First-principles data

| crystal | case | theory | remark | ¹⁷O quadrupolar coupling constant C_Q [MHz] |
|---|---|---|---|---|
| a-InGaZnO4 at a low density of 4.75 g/cm³ | O atom (bonded to 2 In and 1 Zn; 2.51 Å from the defect) at interstitial H (charge -1; as H on metal; nearest metals In at 1.9 Å, Zn at 1.9 Å, In at 2.3 Å, Ga at 3.1 Å and In at 3.3 Å) | LAK on r²SCAN geometries | such values missed their lab check; a learned potential made the glass; usually not the lowest form at this charge; includes a lasting rearrangement of the glass | 3.54 |